Computed values

At the ωB97X-D3(BJ) level, gaseous Zr(OMe)4(CO) (name: carbonyltetramethoxozirconium) shows a largest oxygen–zirconium–oxygen bond angle of 113 degrees.

According to ωB97X-D3(BJ), gaseous ZrCl(OH)3⁻ (doublet, anion of: chlorotrihydroxozirconium) (remark: the ion is at best metastable) has a largest oxygen–zirconium–oxygen bond angle of 140 degrees.

According to ωB97X-D3(BJ), gaseous Zr(vinyl)(OMe)3⁻ (doublet, anion of: trimethoxo(vinyl)zirconium) (remark: the ion is at best metastable) has a largest oxygen–zirconium–oxygen bond angle of 146 degrees.